Calculated properties

With DFT-LDA, we obtain for the point defect Pb_Sb in silver antimony telluride (AgSbTe₂) [I4₁/amd] (1/8 substitution) (remark: doubtful) an energy of substitution of -0.44 eV.
With GGA-PBEsol, we obtain for the point defect Cl_P in HfP₂Sc₂ [P4/mbm] (1/16 substitution) an energy of substitution of 1.15 eV.
Calculations on a (100) film of AgBS2 (about 13 Å thick (on the ordered crystal's own axes), with Te for the outermost S) with HSE yield a theoretical smallest valence-to-conduction band gap at the same k-point of 1.958 eV.
With r2SCAN+SOC, we obtain for Ga substituting for Al in Ti8Al2C3N3 [P-3m1] (12.5% Ga) a density of electronic states g(E) within roughly 0.4 eV on either side of the Fermi level of 0.312 states/eV per atom.
Calculations on a (110) film of AgAu₃Sc₂ (about 12 Å thick, with copper in place of the outermost silver) with r²SCAN yield a density of electronic states g(E) within roughly 0.2 eV on either side of the Fermi level of 0.529 states/eV per atom.
With EV93, we obtain for the Au₃In₃Sn₂ (110) surface [Pmm2] (film thickness 9.5 Å) a theoretical band gap Eg of 0.00 eV.
With HSE, we obtain for V substituting for Zn in spinel ZnGa2O4 [Fd-3m] (1 in 4) (remark: doubtful: the moment doesn't fit the electron count, so bands are partly filled on this k-mesh) a theoretical largest energy gap near the Fermi level of 2.482 eV, a theoretical gap between the highest occupied and lowest unoccupied levels of 0.000 eV, a total magnetic moment per cell of 2.75 μ_B and a maximum site-projected spin moment of 2.447 μ_B.
Calculations on ordered Pd₂PtAl₀.₅In₀.₅ [I4/mmm] with r²SCAN yield a mass density of 12.96 g cm⁻³, an avg. NN distance rNN of 2.788 Å, a unit-cell edge length a of 5.581 Å, a c lattice constant of 7.877 Å, an average bond length from Pd to its 12 closest atoms of 2.789 Å and an average bond length from Pt to its 12 closest atoms of 2.789 Å.
With BLYP, we obtain for the (010) surface of Ba2SrAg [Pnma] (11.1 Å film) (remark: doubtful: it includes the strain energy of another functional's geometry) a surface formation energy of 0.46 J/m2.
With N12, we obtain for the point defect v_Pt⁰ (site 1 of 3) in Ge₂PdPt₅Si [Cm] (supercell size: 27 atoms) a density of electronic states g(E) within roughly 0.4 eV on either side of the Fermi level of 0.236 states/eV per atom.
With WC, we obtain for AgAu₂Mg₃Y₃ [P6̄2m] a theoretical band gap Eg of 0.00 eV.
Calculations on the Ca₃FeN₃ (001) surface [Cmcm] (film thickness 12.4 Å) with GGA-PBEsol yield an avg. NN distance rNN of 2.010 Å, a slab thickness between the outermost nuclei of 9.935 Å and a minimum interatomic distance of 1.739 Å.
With GGA-PBEsol, we obtain for CaSb2O4 [C2/m] a bulk modulus of 47 GPa.
Calculations on the point defect Pt_Ag (next to 5 Ag, 4 Sc and 1 Ti) in Ag₄ScTi [P4/mmm] (1/16 substitution) with r²SCAN yield an energy of substitution of -1.84 eV.
With HISS, we obtain for the (001) surface of Y2AgSe [Cmcm] (6.2 Å film) (remark: doubtful: it includes the strain energy of another functional's geometry) a surface formation energy of 1.03 J/m2.
Calculations on the point defect Br_O in ilmenite cadmium metastannate [R3̄] (1/24 substitution) with HSE (remark: doubtful: it includes the strain energy of another functional's geometry) yield an energy of substitution of 3.83 eV.
With r2SCAN+rVV10, we obtain for the point defect v_Mo⁰ (site 4 of 4) in ordered MoS₀.₅Te₁.₅ [P3m1] (supercell size: 36 atoms) an average displacement of first-nearest-neighbor atoms away from the defect site of -0.084 Å and a max. displacement of host atoms of 0.110 Å.
Calculations on the Co₂Ni₃Pt₅ (100) surface [C2/m] (film thickness 12.2 Å) with r²SCAN yield a net magnetization of 0.90 Bohr magnetons per atom.
With DFT-LDA, we obtain for the point defect Zn_Ti in Heusler AlCu₂Ti (1/8 substitution) a density of electronic states g(E) within roughly 0.4 eV on either side of the Fermi level of 0.429 states/eV per atom.
Calculations on the Mg₂Rh₂Si (100) surface [P4/mbm] (film thickness 6.1 Å) with HSE yield a work function of 3.73 eV.
Calculations on the point defect Pb_Ga in Ga₃Pu [P6₃/mmc] (1/18 substitution) with DFT-LDA (remark: not the ground state; doubtful: it includes the strain energy of another functional's geometry) yield an energy of substitution of 0.86 eV.
Calculations on the (010) surface of MgZn3O4 [P21/m] (4.5 Å film) with r²SCAN yield a surface formation energy of 2.05 J/m2.
Calculations on the point defect Pb_Sc (site 2 of 2) in ordered Sc₀.₇₅Al₀.₂₅N [Pmmm] (1/12 substitution) with GGA-PBEsol yield a theoretical largest energy gap near the Fermi level of 0.611 eV and a theoretical gap between the highest occupied and lowest unoccupied levels of 0.000 eV.
With r²SCAN, we obtain for Sc3FeGa3Sn2 [P-62m] a density of electronic states g(E) within roughly 0.2 eV on either side of the Fermi level of 0.190 states/eV per atom.